Calculated properties

When an H atom (neighbours Ga at 1.64 Å (which has 4 O), In at 2.14 Å (5 O); nearest O at 2.49 and 2.56 Å) at an O vacancy with one H 3.2 Å away (charge 0; as H on metal; the missing O was bonded to 1 In and 2 Ga; the metals nearest to the vacant site are In at 1.6 Å, Ga at 2.0 Å, Ga at 2.7 Å, Ga at 3.5 Å and In at 3.7 Å) in amorphous In-Ga mixed oxide with a molar In-to-Ga ratio of 1:1 is calculated with HSE06 on r²SCAN geometries (remark: not checked against measurements; a learned potential made the glass; this form is never the stable one in HSE06), the ¹H a_iso is 12.8 MHz, the smallest-magnitude principal value of the ¹H hyperfine tensor is 10.8 MHz, the intermediate-magnitude principal value of the ¹H hyperfine tensor is 11.4 MHz and the principal value of A(¹H) with the largest magnitude is 16.3 MHz.

When an H atom (neighbours Zn at 1.61 Å (which has 3 O), Zn at 1.66 Å (3 O); nearest O at 2.54 and 2.55 Å) at an O vacancy holding one H (charge 0; as H on metal; the missing O was bonded to 2 In and 2 Zn; nearest metals Zn at 1.8 Å, Zn at 2.1 Å, In at 2.5 Å, In at 2.8 Å and In at 3.1 Å) in amorphous In-Zn mixed oxide with a molar In-to-Zn ratio of 2:1 is calculated with LAK on r²SCAN geometries (remark: not checked against measurements; a learned potential made the glass; it may ionize in a larger cell; this form is never the stable one in HSE06), the ¹H a_iso is 36.2 MHz, the smallest-magnitude principal value of the ¹H hyperfine tensor is 34.0 MHz, the intermediate-magnitude principal value of the ¹H hyperfine tensor is 34.3 MHz and the principal value of A(¹H) with the largest magnitude is 40.2 MHz.

When an H atom (neighbours In at 1.80 Å (which has 4 O), In at 2.04 Å (3 O); nearest O at 2.82 and 2.86 Å) at an O vacancy holding one H (charge 0; as H on metal; the missing O was bonded to 4 In; nearest metals In at 2.2 Å, In at 2.3 Å, In at 2.6 Å, In at 2.7 Å and Ga at 3.6 Å) in low-density amorphous InGaZnO4 (5.53 g/cm³) is calculated with r2SCAN (remark: not checked against measurements; a learned potential made the glass; this form is never the stable one in HSE06), the ¹H a_iso is 24.9 MHz, the smallest-magnitude principal value of the ¹H hyperfine tensor is 20.6 MHz, the intermediate-magnitude principal value of the ¹H hyperfine tensor is 21.9 MHz and the principal value of A(¹H) with the largest magnitude is 32.3 MHz.

When an H atom (neighbours Zn at 1.67 Å (which has 3 O), Zn at 1.82 Å (3 O); nearest O at 2.52 and 2.82 Å) at an O vacancy holding one H (charge 0; as H on metal; the missing O was bonded to 1 Ga and 3 Zn; nearest metals Zn at 1.8 Å, Zn at 1.9 Å, Ga at 1.9 Å, Ga at 2.9 Å and Zn at 3.0 Å) in amorphous Ga-Zn mixed oxide with a molar Ga-to-Zn ratio of 1:1 is calculated with r2SCAN (remark: not checked against measurements; a learned potential made the glass; it may ionize in a larger cell; this form is never the stable one in HSE06), the ¹H a_iso is 170 MHz, the smallest-magnitude principal value of the ¹H hyperfine tensor is 165 MHz, the intermediate-magnitude principal value of the ¹H hyperfine tensor is 167 MHz and the principal value of A(¹H) with the largest magnitude is 177 MHz.

We ran r2SCAN on an H atom (neighbours In at 1.76 Å (which has 3 O), Zn at 2.09 Å (4 O); nearest O at 2.40 and 2.58 Å) at an O vacancy with one H 2.7 Å away (charge 0; as H on metal; the missing O was bonded to 2 In and 1 Zn; the metals nearest to the vacant site are In at 1.7 Å, Zn at 2.1 Å, In at 2.2 Å, In at 3.1 Å and Zn at 3.7 Å) in amorphous In-Zn oxide (In:Zn = 1:1) (remark: not checked against measurements; a learned potential made the glass; this form is never the stable one in HSE06) and found that its ¹H a_iso is 244 MHz, its smallest-magnitude principal value of the ¹H hyperfine tensor is 242 MHz, its intermediate-magnitude principal value of the ¹H hyperfine tensor is 244 MHz and its principal value of A(¹H) with the largest magnitude is 245 MHz.

We ran HSE06 on r²SCAN geometries on an H atom (neighbours Ga at 1.51 Å (which has 3 O), Zn at 2.15 Å (4 O); nearest O at 2.14 and 2.47 Å) at an O vacancy with one H 3.4 Å away (charge 0; as H on metal; the missing O was bonded to 2 Ga and 1 Zn; the metals nearest to the vacant site are Ga at 1.3 Å, Ga at 2.0 Å, Zn at 2.6 Å, Zn at 3.1 Å and Zn at 3.4 Å) in amorphous mixed oxide of indium, gallium and zinc in the atomic proportions 1:1:2 (remark: not checked against measurements; a learned potential made the glass; this form is never the stable one in HSE06) and found that its ¹H a_iso is 3.4 MHz, its smallest-magnitude principal value of the ¹H hyperfine tensor is 1.8 MHz, its intermediate-magnitude principal value of the ¹H hyperfine tensor is 2.5 MHz and its principal value of A(¹H) with the largest magnitude is 5.8 MHz.

When an H atom (neighbours Zn at 1.64 Å (which has 3 O), Zn at 1.73 Å (3 O); nearest O at 2.58 and 2.68 Å) at an O vacancy with one H 3.9 Å away (charge 0; as H on metal; the missing O was bonded to 1 In and 3 Zn; the metals nearest to the vacant site are In at 1.9 Å, Zn at 1.9 Å, In at 2.4 Å, In at 2.6 Å and Zn at 3.2 Å) in amorphous In-Zn mixed oxide with a molar In-to-Zn ratio of 1:2 is calculated with r2SCAN (remark: not checked against measurements; a learned potential made the glass; it may ionize in a larger cell; this form is never the stable one in HSE06), the ¹H a_iso is 10.6 MHz, the smallest-magnitude principal value of the ¹H hyperfine tensor is 9.7 MHz, the intermediate-magnitude principal value of the ¹H hyperfine tensor is 9.9 MHz and the principal value of A(¹H) with the largest magnitude is 12.4 MHz.